PBEsol gives the niobium titanium nickel silicide NbTi2Ni2Si3 (space group Pm) an average nearest-neighbor distance at the 13-coordinate Nb site of 2.843 Å.